Calculated properties

ωB97M-V/C-PCM//B3LYP-D4 with no outer waters predicts that the aqueous equilibrium [Ta(O2)(OH)4(H2O)]⁻ + H2O2 ⇌ [Ta(O2)2(OH)2(H2O)]⁻ + 2 H2O (ligand, in any protonation state: peroxide) (remark: not checked against measurements, and ωB97M-V/SMD's mean absolute error on binding constants is 8.1 log units) has a log K value for the reaction at 25 °C of 6.0.

ωB97M-V//ωB97X-D3(BJ) gives the gas-phase fragmentation of Si2Br6⁺ to Br⁺ and neutral SiBr3SiBr2 (parent molecule: hexabromodisilane) (remark: not checked against measurements) a dissociation energy at 0 K of 6.08 eV.

r2SCAN + transition-state theory with a kT/h prefactor predicts that a C dangling bond (backed by three C) near the interface of SiO2 on diamond(111) (0.8 Å into the diamond from interface 2, total charge 0, reaction: C• + H2 → C-H + H) (remark: one path at one site in one model; not checked against measurements) has a log10 of the backward rate constant in s⁻¹, including ZPE correction, at 125 °C of 10.6 and a log10 of the backward rate constant in s⁻¹, including ZPE correction, at 400 °C of 11.8.

r2SCAN on HSE06 geometries gives Hf on Si's site next to a vacancy of O in α-quartz SiO2 [P3221] (charge +1, spin 1/2, about C1 symmetry, nucleus: Si with 3 O at 1.58 to 1.59 Å, with the most spin) (remark: this charge is never the stable one; the isotropic part lacks core polarization) an isotropic hyperfine interaction with the ²⁹Si nucleus of -360 MHz and an axial component b of the ²⁹Si hyperfine tensor (A∥ = a + 2b) of -29.9 MHz.